Computed values

rhombohedral Cs2ClBr [#166] by TPSS => average volume per atom 48.0 A^3/atom
MoSi [P213], +1.2% biaxial strain in the (110) plane by SevenNet-0 (machine-learned potential) => strain energy Es 2.394 meV atom⁻¹, mean in-plane stress σ∥ (positive = tensile) 2.173 GPa
InB2Sb3 [P3m1] by PET-OMAD-S (machine-learned potential) => bulk elastic modulus 59 GPa
NaH6TeO6F [R3], -1.6% uniaxial strain along [0001] by DFT-PBE (remark: doubtful) => orientationally averaged effective hole mass (harmonic average) 6.022 m_e
TaNbTe8 [P422] by DFT-PBEsol => average volume per atom 28.4 A^3/atom
tetragonal BaSrHf2O6 [#123], -1.5% biaxial strain parallel to (001) by DFT-PBEsol => mean in-plane stress σ∥ (positive = tensile) -6.538 GPa
B2 nickel monoaluminide, -0.5% biaxial strain parallel to (001) by revPBE => density of states N(E) averaged over approximately EF ± 0.2 eV 0.429 states/eV per atom, average band velocity magnitude at EF 7.151 10⁵ m/s
cubic Ti3AlSi [#221] by DFT-r2SCAN => formation enthalpy 0.11 eV/atom
tetragonal RbRu4O8 [#87], +3.6% biaxial strain parallel to (001) by DFT-PBEsol => average volume per atom 12.4 A^3/atom
orthorhombic Mg2Zn2SeTe3 [#25], applied [001]–[010] shear of +5.4% by DFT-PBEsol => calculated bandgap 1.15 eV
cubic CsKSiF6 [#216], +0.75% uniaxial strain parallel to [110] by DFT-PBEsol => strain energy Es -0.030 meV atom⁻¹, applied uniaxial stress (σ > 0 for tension) 0.122 GPa
orthorhombic Fe4Co3Ni [#25], -1% biaxial strain parallel to (010) by EAM (force field) => average volume per atom 11.2 A^3/atom
CoNi3GeSi3 [Pm], +2.4% biaxial strain in the (001) plane, other dimensions held by DFT (LDA) => density of states N(E) averaged over approximately EF ± 0.2 eV 0.284 states/eV per atom, strain energy Es 18.14 meV atom⁻¹, mean in-plane stress σ∥ (positive = tensile) 9.714 GPa
cubic hafnium oxide [#225] by DFT-r2SCAN => bulk elastic modulus 278 GPa [experimental value: HfO2 (PbCl2 type, Pnma): bulk modulus = 340 GPa]
cubic bismuth chloride (BiCl3) [#221] by HSEsol => calculated direct gap Eg,dir 1.546 eV
orthorhombic Mn4SeTe3 [#25], applied [100]–[001] shear of +1.8% by vdW-DF-cx => net magnetization 0.00 μ_B/atom